1. amorphous InGaZnO4, O atom (bonded to 1 In, 2 Ga and 2 Zn; 3.66 Å from the defect) at interstitial H (charge -1; as H on metal; nearest metals Zn at 1.7 Å, In at 1.8 Å, Ga at 2.9 Å, Zn at 3.0 Å and In at 3.2 Å): LAK on r2SCAN geometries (remark: such values missed their lab check; a learned potential made the glass; usually not the lowest form at this charge; includes a lasting rearrangement of the glass) quadrupole coupling C_Q of ¹⁷O 1.93 MHz